Computed values

With DFT-r2SCAN, we obtain for a Zn atom (bonded to 4 O; 4.00 Å from the defect) at an O vacancy (charge 0; the missing O was bonded to 2 Ga and 1 Zn; nearest metals Ga at 1.5 Å, Ga at 1.6 Å, Zn at 2.3 Å, Zn at 3.3 Å and Ga at 3.6 Å) in amorphous gallium zinc oxide with an atomic Ga:Zn ratio of 1:1 (remark: such values missed their lab check; a learned potential made the glass) a ⁶⁷Zn NQCC (C_Q) of -22.1 MHz and an EFG tensor asymmetry of 0.52.

Calculations on a Zn atom (bonded to 4 O; 2.50 Å from the defect) at interstitial H (charge -1; as a hydroxyl; nearest metals Zn at 2.4 Å, Zn at 2.5 Å, Zn at 2.5 Å, Zn at 2.5 Å and In at 3.1 Å) in amorphous In-Zn oxide (In:Zn = 1:2) with LAK on r2SCAN geometries (remark: such values missed their lab check; a learned potential made the glass; it may ionize in a larger cell; metals trap two of the electrons, and in HSE06 such forms are almost never as stable as charge +1; includes a lasting rearrangement of the glass) yield a ⁶⁷Zn NQCC (C_Q) of 21.2 MHz.

Calculations on a Zn atom (bonded to 4 O; 3.43 Å from the defect) at interstitial H (charge +1; as a hydroxyl; nearest metals Zn at 2.4 Å, Ga at 2.5 Å, Zn at 2.6 Å, Ga at 2.6 Å and Zn at 2.8 Å) in amorphous gallium zinc oxide with an atomic Ga:Zn ratio of 1:5 with HSE06 on r2SCAN geometries (remark: such values missed their lab check; a learned potential made the glass) yield a ⁶⁷Zn NQCC (C_Q) of -25.5 MHz.